Li₂MnTeO₆ in R3, all spins aligned parallel by DFT (PBEsol) -> unit cell dimension a 4.995 angstrom, unit-cell parameter c 13.08 angstrom, density 5.152 g cm⁻³, mean nearest-neighbor separation 1.906 angstrom